Simulation summary

rhombohedral LaAlO<sub>3</sub>(11-20) covered by cubic RbI(100) / r2SCAN+rVV10 with HSE06 band edges / VBO (RbI relative to LaAlO<sub>3</sub>) 0.72 eV / CBO (RbI relative to LaAlO<sub>3</sub>) 0.08 eV
MgCu2-type YNi<sub>2</sub>(100) on wolframite-type InNbO<sub>4</sub>(010) / r2SCAN+rVV10 (remark: this method failed a lab check: work of separation) / W<sub>sep</sub> 2.63 J m-2
InGaP (In fraction 0.5625)–GaAs heterointerface, pseudomorphic on GaAs(110) / HSE06 + spin-orbit coupling / CBO (GaAs relative to In<sub>0.5625</sub>Ga<sub>0.4375</sub>P) -0.121 eV / VBO (In<sub>0.5625</sub>Ga<sub>0.4375</sub>P relative to GaAs) -0.425 eV / calculated E<sub>g</sub>(In<sub>0.5625</sub>Ga<sub>0.4375</sub>P) 1.851 eV / calculated E<sub>g</sub>(GaAs) 1.304 eV
B in place of Si at the interface of Pt2Si(001) on Si(001), 1.69×10¹⁴ per cm² / DFT (r2SCAN) (remark: the Fermi level reaches a band edge; an idealized interface; this method failed its lab check) / change in n-type Schottky barrier height (doped − undoped) 0.59 eV
tetragonal TiAl(110) on tetragonal HgCdTe<sub>2</sub>(001) [zincblende (100)] / r2SCAN+rVV10 / smallest cross-interface atomic separation 2.72 angstrom / interface dipole Δ -0.28 eV
AlF<sub>3</sub>(10−10) (rhombohedral trifluoride structure)–Zn(0001) interface / r2SCAN+rVV10 with HSE06 band edges / electron barrier height 2.04 eV
L12-ordered CuAu<sub>3</sub>(111)/hexagonal WS<sub>2</sub>(0001) / r2SCAN+rVV10 with HSE06 band edges (remark: this method failed a lab check: a barrier's change between two metals on one substrate) / electron barrier height 0.69 eV / hole barrier height 0.81 eV
GaN/amorphous Al<sub>0.8</sub>Ta<sub>0.2</sub>O<sub>1.46</sub>N<sub>0.16</sub> interface / r2SCAN with hybrid band edges (remark: a learned potential made the glass; this method failed a lab check: barrier for electrons) / CBO (Al<sub>0.8</sub>Ta<sub>0.2</sub>O<sub>1.46</sub>N<sub>0.16</sub> relative to GaN) 2.193 eV
cubic PrH<sub>2</sub>(111) on cubic RuSi(100) / r2SCAN+rVV10 (remark: this method failed a lab check: work of separation) / W<sub>sep</sub> 2.70 J m-2
crystalline HfTiN<sub>2</sub> gate electrode on amorphous Al<sub>2</sub>O<sub>3</sub>, interfacial oxygen 4.5 nm⁻² / DFT (r2SCAN) (remark: a learned potential made the glass) / Φ<sub>m</sub>,vac (separated metal slab) 5.339 eV
tetragonal AgInSe<sub>2</sub>(110) covered by tetragonal InGaAs<sub>2</sub>(100) [zincblende (110)] / r2SCAN+rVV10 with HSE06 band edges (remark: not checked against measurements) / VBO (InGaAs<sub>2</sub> relative to AgInSe<sub>2</sub>) 0.55 eV / CBO (InGaAs<sub>2</sub> relative to AgInSe<sub>2</sub>) 0.22 eV
crystalline Ru<sub>3</sub>Tc gate electrode on amorphous HfO<sub>2</sub>, interfacial oxygen 2 nm⁻² / r2SCAN with HSE06 band edges (remark: a learned potential made the glass; doubtful) / hole barrier height 3.417 eV
t-ZrO<sub>2</sub>(100) covered by orthorhombic GdAlO<sub>3</sub>(100) / r2SCAN+rVV10 with HSE06 band edges (remark: 4f levels left out) / VBO (GdAlO<sub>3</sub> relative to ZrO<sub>2</sub>) -0.93 eV / CBO (GdAlO<sub>3</sub> relative to ZrO<sub>2</sub>) 0.21 eV
CuAu(101) on NbB(111) (CrB structure) / r2SCAN+rVV10 / W<sub>sep</sub> 3.16 J m-2 / W<sub>ad</sub> (capped at 2γ_metal) 2.81 J m-2 / wetting angle θ 0 degrees / film–substrate separation 1.93 angstrom
wurtzite-kesterite Ag<sub>2</sub>ZnSiS<sub>4</sub>(010) on hexagonal TlInS<sub>2</sub>(0001) / r2SCAN+rVV10 / W<sub>sep</sub> 0.33 J m-2 / smallest cross-interface atomic separation 2.89 angstrom / interface dipole Δ 1.15 eV
NbB(111) (CrB structure)–Nb(110) interface / r2SCAN+rVV10 / film–substrate separation 1.87 angstrom
HgCdSe (Hg fraction 0.5625)–ZnSeTe (Te fraction 0.9375) heterointerface, pseudomorphic on GaSb(110) / HSE06 + spin-orbit coupling / CBO (ZnSe<sub>0.0625</sub>Te<sub>0.9375</sub> relative to Hg<sub>0.5625</sub>Cd<sub>0.4375</sub>Se) 1.765 eV / VBO (Hg<sub>0.5625</sub>Cd<sub>0.4375</sub>Se relative to ZnSe<sub>0.0625</sub>Te<sub>0.9375</sub>) -0.338 eV / calculated E<sub>g</sub>(Hg<sub>0.5625</sub>Cd<sub>0.4375</sub>Se) 0.401 eV / calculated E<sub>g</sub>(ZnSe<sub>0.0625</sub>Te<sub>0.9375</sub>) 1.829 eV
orthorhombic KAs(001) on tetragonal Ba<sub>3</sub>In<sub>2</sub>O<sub>6</sub>(001) / r2SCAN+rVV10 / W<sub>sep</sub> 0.42 J m-2 / smallest cross-interface atomic separation 2.47 angstrom / interface dipole Δ -0.66 eV
Im-3m Ta(110) on Pnma Sb2Se3(100) / r2SCAN+rVV10 / smallest cross-interface atomic separation 2.50 angstrom / interface dipole Δ 0.15 eV
SiGe/amorphous Al<sub>0.9</sub>Y<sub>0.1</sub>O<sub>1.5</sub> interface / dielectric-dependent PBE0 (remark: a learned potential made the glass; this method failed its lab check) / calculated dielectric film band gap (E<sub>g</sub>) 7.048 eV
V<sub>3</sub>Ba gate electrode on amorphous HfO<sub>2</sub> / r2SCAN with HSE06 band edges (remark: a learned potential made the glass; doubtful) / hole barrier height 4.498 eV
pyrite-type PdSb<sub>2</sub>(100)/monoclinic ZrO<sub>2</sub>(11-1) / r2SCAN+rVV10 with HSE06 band edges (remark: this method failed a lab check: a barrier's change between two metals on one substrate) / electron barrier height 1.70 eV / hole barrier height 3.50 eV
Y(10-10)/1L phosphorene junction / r2SCAN+rVV10 with HSE06 band edges (remark: the sheet didn't stay whole; this method failed a lab check: a barrier's change between two contacts, against spectra) / electron barrier height 0.898 eV / hole barrier height 0.619 eV
ζ-Fe2N-type V<sub>2</sub>C(111) on tetragonal Sr<sub>3</sub>SiO<sub>5</sub>(101) / r2SCAN+rVV10 (remark: this method failed a lab check: work of separation) / W<sub>sep</sub> 2.24 J m-2